{"formula": "am-InGaZnO₄", "case": "Zn atom (bonded to 3 O and 1 H; to 4 O without the defect; 1.85 Å from the defect) at an O vacancy holding one H (charge +1; as H on metal; the missing O was bonded to 2 Ga and 1 Zn; nearest metals Ga at 1.8 Å, Zn at 2.0 Å, Ga at 2.8 Å, Zn at 3.2 Å and In at 3.3 Å)", "xc": "r²SCAN", "remark": "such values missed their lab check; a learned potential made the glass", "quadrupole coupling C_Q of ⁶⁷Zn [MHz]": -31.0, "field-gradient asymmetry η": 0.89}
{"formula": "a-In–Ga–Zn–O with cation ratio In:Ga:Zn = 5:1:6", "case": "Zn atom (bonded to 4 O; 3.44 Å from the defect) at interstitial H (charge -1; as H on metal; nearest metals In at 1.8 Å, Zn at 2.2 Å, Zn at 2.5 Å, Zn at 3.2 Å and In at 3.3 Å)", "xc": "LAK on r2SCAN geometries", "remark": "such values missed their lab check; a learned potential made the glass; usually not the lowest form at this charge", "quadrupole coupling C_Q of ⁶⁷Zn [MHz]": 40.5}
{"formula": "amorphous ternary oxide containing indium and zinc in a mole ratio of 1 to 3", "case": "Zn atom (bonded to 3 O; to 4 O without the defect; 2.33 Å from the defect) at an O vacancy holding one H (charge +1; as H on metal; the missing O was bonded to 1 In and 3 Zn; nearest metals Zn at 1.9 Å, In at 2.1 Å, Zn at 2.3 Å, Zn at 2.8 Å and Zn at 3.2 Å)", "xc": "HSE06 on r2SCAN geometries", "remark": "such values missed their lab check; a learned potential made the glass", "quadrupole coupling C_Q of ⁶⁷Zn [MHz]": 52.9}
{"formula": "amorphous ternary oxide containing indium and zinc in a mole ratio of 1 to 5", "case": "Zn atom (bonded to 4 O at 1.90 to 1.98 Å), quenched sample no. 1, free of defects", "xc": "r2SCAN with semicore states", "remark": "such values missed their lab check; a learned potential made the glass", "quadrupole coupling C_Q of ⁶⁷Zn [MHz]": 16.5}
{"formula": "amorphous ternary oxide containing indium and zinc in a mole ratio of 1 to 1", "case": "Zn atom (bonded to 4 O; 2.97 Å from the defect) at an O vacancy (charge +2; the missing O was bonded to 4 In; nearest metals In at 2.1 Å, In at 2.3 Å, In at 2.3 Å, In at 2.6 Å and Zn at 3.0 Å)", "xc": "HSE06 on r2SCAN geometries", "remark": "such values missed their lab check; a learned potential made the glass", "quadrupole coupling C_Q of ⁶⁷Zn [MHz]": -13.2}
{"formula": "a-In–Ga–Zn–O with cation ratio In:Ga:Zn = 1:1:4", "case": "Zn atom (bonded to 4 O; 3.82 Å from the defect) at an O vacancy holding one H (charge -1; as H on metal; the missing O was bonded to 1 In, 1 Ga and 2 Zn; nearest metals Zn at 1.6 Å, In at 1.6 Å, Zn at 2.1 Å, Zn at 2.4 Å and Ga at 2.9 Å)", "xc": "HSE06 on r2SCAN geometries", "remark": "such values missed their lab check; a learned potential made the glass; it may ionize in a larger cell; metals trap two of the electrons, and in HSE06 such forms are almost never as stable as charge +1", "quadrupole coupling C_Q of ⁶⁷Zn [MHz]": -15.7}
{"formula": "a-In–Ga–Zn–O with cation ratio In:Ga:Zn = 2:1:1", "case": "Zn atom (bonded to 4 O at 1.87 to 2.12 Å), quenched sample no. 7, free of defects", "xc": "HSE06 on r2SCAN geometries", "remark": "such values missed their lab check; a learned potential made the glass", "quadrupole coupling C_Q of ⁶⁷Zn [MHz]": -34.1}
{"formula": "amorphous In-Ga-Zn oxide (In:Ga:Zn = 1:3:6)", "case": "Zn atom (bonded to 4 O at 1.90 to 2.07 Å), defect-free, quenched sample 3", "xc": "LAK on r2SCAN geometries", "remark": "such values missed their lab check; a learned potential made the glass", "quadrupole coupling C_Q of ⁶⁷Zn [MHz]": 22.3}
{"formula": "amorphous In-Ga-Zn oxide (In:Ga:Zn = 1:1:2)", "case": "Zn atom (bonded to 4 O; 3.62 Å from the defect) at interstitial H (charge -1; as H on metal; nearest metals Zn at 1.8 Å, In at 1.9 Å, Zn at 2.9 Å, Ga at 3.0 Å and Zn at 3.2 Å)", "xc": "LAK on r2SCAN geometries", "remark": "such values missed their lab check; a learned potential made the glass; usually not the lowest form at this charge", "quadrupole coupling C_Q of ⁶⁷Zn [MHz]": 27.8}
{"formula": "amorphous ternary oxide containing gallium and zinc in a mole ratio of 1 to 1", "case": "Zn atom (bonded to 5 O at 1.94 to 2.39 Å), quenched sample no. 1, free of defects", "xc": "r2SCAN with semicore states", "remark": "such values missed their lab check; a learned potential made the glass", "quadrupole coupling C_Q of ⁶⁷Zn [MHz]": -10.5}